First-principles data

crystal; space group; case; theory; remark; result
A15 V3Ir; Pm-3n; Ge_Ir center, 1 in 8; HSE06; -; near-Fermi-level density of states (DOS, window half-width ≈ 0.4 eV) 0.510 states/eV per atom
Hf2WTiC4; R3m; neutral C vacancy (next to 3 Hf and 3 Ti), 32-atom cell; BLYP; -; near-Fermi-level density of states (DOS, window half-width ≈ 0.4 eV) 0.283 states/eV per atom
ZrTe2S; P2_1/m; -; rMS-RPBEl; -; near-Fermi-level density of states (DOS, window half-width ≈ 0.4 eV) 0.214 states/eV per atom
PtAg3; Pm-3m; -; AM05; -; near-Fermi-level density of states (DOS, window half-width ≈ 0.4 eV) 0.358 states/eV per atom
TiRh5As; P4/mmm; Ru_Rh center (11-fold site), 1 in 20; r2SCAN; doubtful: the average over energy may be far from the value at the Fermi level itself, and can even change the other way; near-Fermi-level density of states (DOS, window half-width ≈ 0.4 eV) 0.776 states/eV per atom
PdZrWSe6; -; neutral Se vacancy (site 2 of 6) in a sheet, 27-atom cell; r2SCAN+SOC; -; near-Fermi-level density of states (DOS, window half-width ≈ 0.4 eV) 0.207 states/eV per atom
Si5C; P2/m; As_Si center (site 3 of 5), 1 in 20; r2SCAN; -; near-Fermi-level density of states (DOS, window half-width ≈ 0.4 eV) 0.104 states/eV per atom
Sc3Ni7P4; C2/m; Va_Ni[0] center (site 1 of 4), 28-atom cell; HSE06; -; near-Fermi-level density of states (DOS, window half-width ≈ 0.4 eV) 0.403 states/eV per atom
Pt5SSe4Te5; P3m1; neutral Te vacancy (site 4 of 5), 45-atom cell; optB88-vdW; -; near-Fermi-level density of states (DOS, window half-width ≈ 0.4 eV) 0.367 states/eV per atom
Sc2Ge3S3Te3; R3m; P_S center (site 3 of 3), 16.7% P; LDA; -; near-Fermi-level density of states (DOS, window half-width ≈ 0.4 eV) 0.299 states/eV per atom
pentatantalum trisilicide (Ta5Si3); Fmmm; Ni_Si center (9-fold site), 1 in 12; r2SCAN; -; near-Fermi-level density of states (DOS, window half-width ≈ 0.4 eV) 0.291 states/eV per atom
ordered GaP0.25Sb0.75; R3m; In_Ga center (site 1 of 4), 1 in 16; SG4; -; near-Fermi-level density of states (DOS, window half-width ≈ 0.4 eV) 0.066 states/eV per atom
ordered Sr0.5Ca1.5IrRh3; R3m; -; PBEsol; -; "near-Fermi-level density of states (DOS, window half-width ≈ 0.4 eV) 1.040 states/eV per atom; enthalpy of mixing ΔH_mix from the R-3m end members Ca2IrRh3 and Sr2IrRh3 3.683 meV per atom"
CsCl-type RuSi; Pm-3m; Ca substituting for Ru, 1 in 16; r2SCAN; -; near-Fermi-level density of states (DOS, window half-width ≈ 0.4 eV) 0.227 states/eV per atom
Pd7Cu2; P-31m; -; HSE06; -; near-Fermi-level density of states (DOS, window half-width ≈ 0.4 eV) 0.778 states/eV per atom
ordered CuS0.5Te0.5; P4mm; Br_S center, 12.5% Br; r2SCAN+D3(BJ); -; near-Fermi-level density of states (DOS, window half-width ≈ 0.4 eV) 0.550 states/eV per atom